Simulation summary

* HCOOH/Mo(321) with 1.8 acac nm⁻² preadsorbed, 1.67 nm² cell, acac: acetylacetonate: rev-vdW-DF2 (remark: this method missed its lab check on clean surfaces; the layer has a lower arrangement that the search missed; the clean surface's cell may differ in width) coverage-induced change in adsorption energy from the clean surface (positive if weaker) 0.00 eV
* MoH2Cp2 adsorbed on Si-terminated tetragonal MoSi2(112) precovered with 6.1 Cl per nm², 1.65 nm² surface supercell: RPBE//rev-vdW-DF2 (remark: the same calculation in rev-vdW-DF2 missed its lab check on clean surfaces; the surface itself rearranges; includes a transfer of charge that depends on the cell, and is probably overstated; an adsorbed state may be short-lived; the search may have missed a lower arrangement of the layer; may include a further rebuilding of the surface; it binds differently on the clean surface) coverage-induced change in adsorption energy from the clean surface (positive if weaker) -0.04 eV